First-principles data

- Mn2CoGe (manganese cobalt germanide) (P4/mmm), under biaxial strain of -1.5% in the (001) plane: PBEsol density of states within about 0.2 eV of the Fermi level 0.908 states/eV per atom, mean Fermi velocity 2.216 10⁵ m/s, spin polarisation near the Fermi level -17.06 %, largest spin moment on one atom 2.140 μB, magnetocrystalline anisotropy (positive for an easy axis) 0.067 meV/atom, magnetocrystalline anisotropy per volume (positive for an easy axis) 0.949 MJ/m³
- Hf6GaAl (P-6m2): PBEsol density of states within about 0.2 eV of the Fermi level 0.755 states/eV per atom
- FeCo4Ni2Pd (Pm): MGGAC density of states within about 0.2 eV of the Fermi level 0.727 states/eV per atom, spin polarisation near the Fermi level -60.75 %, largest spin moment on one atom 3.085 μB
- ordered Sn0.5Ge0.25Si0.25P (I-4): HSE06 density of states within about 0.2 eV of the Fermi level 0.077 states/eV per atom
- intermetallic CuAuSn (I4/mmm): LDA density of states within about 0.2 eV of the Fermi level 0.283 states/eV per atom
- Eu2MnH6 (europium manganese hydride) (P-3m1), at the lattice parameters of Eu2MgH6: PBEsol density of states within about 0.2 eV of the Fermi level 1.778 states/eV per atom, spin polarisation near the Fermi level 83.95 %, largest spin moment on one atom 6.636 μB
- GaMo2C MAX phase (P6_3/mmc): LDA density of states within about 0.2 eV of the Fermi level 0.578 states/eV per atom
- ordered Sn0.5Si3.5C (Cm), +1.6% (001) biaxial strain, out-of-plane dimension fixed: r2SCAN density of states within about 0.2 eV of the Fermi level 0.025 states/eV per atom, energy relative to the unstrained cell 7.176 meV/atom, mean in-plane stress, positive in tension 4.142 GPa
- HfZrTaS6 (hafnium zirconium tantalum sulfide) (Cm): v2-sregTM density of states within about 0.2 eV of the Fermi level 0.335 states/eV per atom
- InSnSb (indium tin antimonide) (R3m): PBEsol density of states within about 0.2 eV of the Fermi level 0.427 states/eV per atom
- intermetallic MoCo4Al5 (P4/mmm), under biaxial strain of -2.4% in the (001) plane: optPBE-vdW density of states within about 0.2 eV of the Fermi level 0.521 states/eV per atom, mean in-plane stress, positive in tension -3.167 GPa
- ReFe (Pmma): PBEsol density of states within about 0.2 eV of the Fermi level 0.988 states/eV per atom, mean Fermi velocity 3.776 10⁵ m/s, shear modulus (Hill average) 187.1 GPa, Young's modulus (Hill average) 478.1 GPa, Poisson's ratio (Hill average) 0.278, longitudinal speed of sound in a polycrystal 6.072 km/s